First-principles data

With r2SCAN+rVV10, we obtain for CsRbNaSb (space group F-43m) a bulk modulus of 17 GPa.
With r2SCAN+rVV10, we obtain for Mg3MnO4 (space group Pm-3m) a bulk modulus of 169 GPa.
Calculations on InS (space group R-3m) with r2SCAN+rVV10 yield a bulk modulus of 55 GPa.
With r²SCAN, we obtain for VPtB (space group Cmcm) a bulk modulus of 260 GPa.
Calculations on CsPdO2 (space group Cmcm) with r²SCAN yield a bulk modulus of 31 GPa.
With r²SCAN, we obtain for La3Ni2Sn7 (space group Cmmm) a bulk modulus of 75 GPa.
Calculations on La2MgAg4In (space group P4/mmm) with r²SCAN yield a bulk modulus of 66 GPa.
With r²SCAN, we obtain for Ti3VCo2B4 (space group Cmmm) a bulk modulus of 221 GPa.
Calculations on NdZrB2S (space group P3m1) with GGA-PBE yield a bulk modulus of 142 GPa.
With r²SCAN, we obtain for U2ReC2 (space group I4/mmm) (no spin) a bulk modulus of 209 GPa.
Calculations on EuZnSn (space group P6_3mc) with r2SCAN+rVV10 yield a bulk modulus of 53 GPa.
Calculations on VAl (space group Cmmm) (NM calculation) with r²SCAN yield a bulk modulus of 155 GPa.
Calculations on ScRh2Al (space group Fm-3m) with r²SCAN yield a bulk modulus of 180 GPa.
With r²SCAN, we obtain for WFeP2 (space group P6_3/mmc) (NM calculation) a bulk modulus of 232 GPa.
Calculations on BaIrP (space group P2_13) with r2SCAN+rVV10 yield a bulk modulus of 105 GPa.
Calculations on SrCu2O3 (space group Cmmm) with r²SCAN yield a bulk modulus of 108 GPa.